When β-Ga2O3 (C2/m) containing Ti_Ga defects at 9.5×10²⁰ cm⁻³ (2.5% of all Ga sites) (periodic array of neutral dopants, site beside 6 O, at the undoped r2SCAN lattice, no spin-orbit coupling) is calculated with LAK on r²SCAN geometries (remark: not checked against measurements; dopant states pin the Fermi level, so the carrier count is an estimate), the mean energy of the third-lowest majority-spin Ti d level in the conduction band (above the valence band edge) is 6.37 eV, the bottom of the third-lowest majority-spin Ti d level in the conduction band (above the valence band edge) is 6.03 eV, the top of the third-lowest majority-spin Ti d level in the conduction band (above the valence band edge) is 6.97 eV, the filling of the third-lowest majority-spin Ti d level in the conduction band is 0.0 % and the share on Ti of the third-lowest majority-spin Ti d level in the conduction band is 32 %.

When InGaZnO4 (R3m) with Ti on 11.1% of the Zn sites (1.4×10²¹ cm⁻³) (crystal with Ga and Zn in separate layers, periodic array of neutral dopants, at the undoped r2SCAN lattice, no spin-orbit coupling) is calculated with TASK on r²SCAN geometries (remark: not checked against measurements), the mean energy of the third-lowest majority-spin Ti d level in the conduction band (above the valence band edge) is 5.71 eV, the bottom of the third-lowest majority-spin Ti d level in the conduction band (above the valence band edge) is 5.61 eV, the top of the third-lowest majority-spin Ti d level in the conduction band (above the valence band edge) is 5.86 eV, the filling of the third-lowest majority-spin Ti d level in the conduction band is 0.0 % and the share on Ti of the third-lowest majority-spin Ti d level in the conduction band is 68 %.